DFT results

compound	case	theory	remark	¹⁷O QCC (C_Q) [MHz]
a-InGaZnO4 (cooling rate 270 K/ps)	O atom (bonded to 3 In and 1 Ga; 3.26 Å from the defect) at interstitial H (charge -1; as a hydroxyl; nearest metals Ga at 2.5 Å, Zn at 2.6 Å, Zn at 2.7 Å, In at 2.7 Å and Zn at 2.8 Å)	LAK on r2SCAN geometries	such values missed their lab check; a learned potential made the glass; it may ionize in a larger cell; metals trap two of the electrons, and in HSE06 such forms are almost never as stable as charge +1; includes a lasting rearrangement of the glass	2.91